- monoclinic hafnium dioxide [P2_1/c, no. 14], point defect Au_{Hf}, charge 0, spin 1/2, about C1 symmetry, nucleus: Hf with 7 O at 2.04 to 2.26 Å, 2.1 Å from the atom with the most spin: HSE06 (remark: this charge is never the stable one) Voronoi spin population of the atom -0.007 electrons, spin-up minus spin-down s occupation in the atom's PAW sphere -0.001 electrons, atomic p spin population ρ_p (PAW sphere) -0.001 electrons, integrated d spin density inside the atomic PAW sphere -0.008 electrons
- diamond cubic silicon [Fd-3m, no. 227], point defect Sc_{i}, charge +2, spin 1/2, about C3v symmetry, nucleus: Sc with 10 Si at 2.49 to 2.83 Å, part of the defect and with the most spin: DD-PBE0 on HSE06 geometries Voronoi spin population of the atom 0.290 electrons
- 3C-silicon carbide, point defect V_{Si}, 3C polytype, charge -1, spin 3/2, about Td symmetry, nucleus: C with 3 Si at 1.83 Å, with the most spin, mean of 4 alike: r2SCAN on HSE06 geometries Voronoi spin population of the atom 0.601 electrons
- α-quartz silicon dioxide, point defect C_{i}, charge +1, spin 1/2, about C1 symmetry, nucleus: Si with 3 O at 1.58 Å and 1 C at 1.97 Å, 2.69 Å from the atom with the most spin: DD-PBE0 on HSE06 geometries (remark: a lower, rearranged state exists) Voronoi spin population of the atom 0.097 electrons